TaNbN2 (space group Imm2); SevenNet-l3i5 (machine-learned potential); arithmetic mean of the Voigt and Reuss shear moduli: 188.2 GPa; aggregate Young's modulus Y (VRH): 475.2 GPa; ν_VRH: 0.263; longitudinal wave velocity of the polycrystalline aggregate: 7.175 km/s; speed of sound (shear waves, polycrystal): 4.071 km/s; Debye temperature from elastic constants: 605.2 K
KF (space group Fm-3m), (110) surface, 16.9 Å film; PBE+D3(BJ); E_vac − E_CBM: 0.90 eV
InGaPSb (space group Pmm2), neutral P-on-Sb antisite, 32-atom cell, from the pure elements; BLYP (remark: doubtful: it includes the strain energy of another functional's geometry); defect formation energy: -0.98 eV
MgLiN, thin (101)-oriented layer, thickness ≈ 12 Å; PBEsol; E_vac − E_CBM: 1.99 eV
Ge2SiN4 (space group Pm); PBEsol; unit cell dimension a: 7.907 Å; unit-cell edge length b: 3.024 Å; cell parameter along the c axis: 7.913 Å
AgPtRu2 (space group P3m1), Au at the Ru position (site 5 of 6), with 5.56% gold; r2SCAN; unit cell dimension a: 2.747 Å; cell parameter along the c axis: 27.47 Å; average nearest-neighbor distance at the 12-coordinate dopant site: 2.753 Å; relative change in mean atomic volume: 0.660 %
TiZrO4 (space group I-4m2); PBE; unit cell dimension a: 3.919 Å; cell parameter along the c axis: 10.26 Å
8H-ZnS (space group P63mc); PBEsol; unit cell dimension a: 3.789 Å; cell parameter along the c axis: 24.79 Å; vs lab value: a = 3.82, c = 24.96 Å (8H)
Al2NP (space group P-4m2); rSCAN; calculated smallest direct gap: 2.139 eV
ScInAlN3 (space group P3m1); PBEsol; unit cell dimension a: 3.119 Å; cell parameter along the c axis: 7.600 Å; mass per unit volume: 5.933 g/cm^3; ⟨dNN⟩: 2.169 Å; minimum distance between any two atoms: 2.108 Å
SnZn2GeO6 (space group R3), Ga at the Zn position (3-fold site), 1-in-8 replacement; PBE+D3 (remark: doubtful: it includes the strain energy of another functional's geometry); substitution energy E_sub: 0.35 eV
H4NF (space group P63mc), C substituting for N, 1 in 6; PBE0@PBE; calculated maximum bandgap in the neighbourhood of the Fermi energy: 4.508 eV; calculated energy gap between occupied and unoccupied states: 4.508 eV; net magnetic moment of the simulation cell (spin only): 1 μ_B; largest on-site spin moment: 0.262 μ_B